Computed values

Formula & Space group & System & Method & Result \\
\hline
InZnScY & F$\bar{4}$3m & - & r²SCAN+SOC & density of states within about 0.4 eV of the Fermi level 0.616 states/eV per atom \\
Al$_{3}$Co$_{2}$Fe & I4/mmm & I4/mmm configuration, 67% heteroatomic pairs & GGA-PBEsol & density of states within about 0.4 eV of the Fermi level 0.724 states/eV per atom; energy relative to the P4/mmm order -7.251 meV/atom; shear modulus (Hill average) 131.1 GPa; Young's modulus (Hill average) 321.2 GPa; highest zone-centre vibration of the computed cell 401.8 cm⁻¹; Poisson's ratio (Hill average) 0.225 \\
ZrNbCu2Sn4 & Cmm2 & P4mm order & r²SCAN & density of states within about 0.4 eV of the Fermi level 0.314 states/eV per atom \\
BiAu$_{4}$Hf$_{4}$Sb$_{3}$ & Fmm2 & - & r²SCAN+D3(BJ) & density of states within about 0.4 eV of the Fermi level 0.446 states/eV per atom \\